## RbZr<sub>5</sub>ON<sub>5</sub> in #11
DFT (r2SCAN) results
density: 6.57 g/cm³
cohesive energy: 6.63 eV/atom
states at Fermi level: 0.096 per eV per atom

## Bi10Se3 in R-3m
r2SCAN+rVV10 results
density: 8.94 g/cm³
energy above competing phases: 14 meV/atom
cohesive energy: 2.74 eV/atom
states at Fermi level: 0.10 per eV per atom

## CuGeSiO<sub>5</sub> in #58
r2SCAN+U+rVV10 results
density: 4.44 g/cm³
energy above competing phases: 147 meV/atom

## SmMgSb in #139
DFT (r2SCAN) results
density: 6.33 g/cm³
energy above competing phases: 46 meV/atom
states at Fermi level: 0.33 per eV per atom

## Au2In3Sn in Pn-3m
DFT (r2SCAN) results
density: 9.87 g/cm³
energy above competing phases: 5 meV/atom
cohesive energy: 3.14 eV/atom
states at Fermi level: 0.29 per eV per atom

## GaB<sub>26</sub>As<sub>27</sub> in #216
DFT (r2SCAN) results
density: 5.22 g/cm³
energy above competing phases: 50 meV/atom
cohesive energy: 4.55 eV/atom

## In2Ta3S6 in P-62m
r2SCAN+rVV10 results
density: 7.05 g/cm³
energy above competing phases: 42 meV/atom
cohesive energy: 5.44 eV/atom
states at Fermi level: 0.25 per eV per atom

## AgTaW<sub>3</sub>S<sub>8</sub> in #194
DFT (r2SCAN) results
density: 7.17 g/cm³
cohesive energy: 5.37 eV/atom

## GaGeSe in #166
r2SCAN+rVV10 results
density: 5.09 g/cm³
energy above competing phases: 8 meV/atom
cohesive energy: 3.71 eV/atom

## Y<sub>2</sub>Fe<sub>3</sub>Co in #166
DFT (r2SCAN) results
density: 6.81 g/cm³
energy above competing phases: 41 meV/atom
cohesive energy: 4.54 eV/atom
states at Fermi level: 0.29 per eV per atom

## LaBS3 in Pna21
DFT (r2SCAN) results
density: 3.83 g/cm³
energy above competing phases: -48 meV/atom
cohesive energy: 5.35 eV/atom

## HfBeGe in #194
DFT (r2SCAN) results
density: 9.85 g/cm³
energy above competing phases: 7 meV/atom
cohesive energy: 5.26 eV/atom
states at Fermi level: 0.11 per eV per atom

## PaVSiO<sub>7</sub> in #198
DFT (r2SCAN) results
density: 3.81 g/cm³
energy above competing phases: 16 meV/atom
cohesive energy: 6.67 eV/atom

## BaSi3O7 in Ama2
DFT (r2SCAN) results
density: 3.38 g/cm³
energy above competing phases: 13 meV/atom
cohesive energy: 6.39 eV/atom

## LaMnSi<sub>3</sub> in #107
SCAN results
density: 5.17 g/cm³
states at Fermi level: 0.54 per eV per atom

## Rb<sub>2</sub>NaNbF<sub>6</sub> in #139
DFT (r2SCAN) results
density: 4.11 g/cm³
energy above competing phases: 19 meV/atom
cohesive energy: 4.48 eV/atom

## Mg<sub>4</sub>NbRh<sub>4</sub>Al in #65
DFT (r2SCAN) results
density: 6.52 g/cm³
energy above competing phases: 5 meV/atom
cohesive energy: 4.49 eV/atom
states at Fermi level: 0.32 per eV per atom

## ordered Mg<sub>0.25</sub>Zn<sub>0.75</sub>O in #8
DFT (r2SCAN) results
density: 5.00 g/cm³
energy above competing phases: 25 meV/atom
cohesive energy: 4.13 eV/atom

## Sr2CaO3 in Fddd
DFT (r2SCAN) results
density: 4.55 g/cm³
energy above competing phases: 26 meV/atom
cohesive energy: 5.40 eV/atom

## PdZrTe<sub>2</sub> in #156
DFT (r2SCAN) results
density: 7.07 g/cm³
cohesive energy: 4.35 eV/atom

## ScTaO4 in C2/m
DFT (r2SCAN) results
density: 5.87 g/cm³
energy above competing phases: 29 meV/atom
cohesive energy: 7.34 eV/atom

## BaW<sub>4</sub>B<sub>4</sub> in #12
DFT (r2SCAN) results
density: 10.00 g/cm³
energy above competing phases: 184 meV/atom
cohesive energy: 6.67 eV/atom

## CePt<sub>4</sub>Ga in #65
DFT (r2SCAN) results
density: 15.14 g/cm³
energy above competing phases: -27 meV/atom
cohesive energy: 5.87 eV/atom
states at Fermi level: 0.57 per eV per atom

## YScMg6 in P-43m
DFT (r2SCAN) results
density: 2.38 g/cm³
energy above competing phases: 78 meV/atom
cohesive energy: 2.29 eV/atom
states at Fermi level: 0.66 per eV per atom